Computed values

1. monoclinic HfO2 [P21/c], Sc on Hf's site next to a vacancy of O, charge 0, spin 1/2, on the O site with 3 Hf at a mean 2.08 Å, about C1 symmetry, nucleus: Hf with 6 O at 2.03 to 2.22 Å, with the most spin: DD-PBE0 on HSE06 geometries (remark: hardly checked against measurements for such a metal; the orbital term is left out, and may be large; the isotropic part lacks core polarization) ¹⁷⁷Hf Fermi contact hyperfine interaction 175 MHz, axial part (A∥ − A_iso)/2 of the ¹⁷⁷Hf hyperfine tensor 13.6 MHz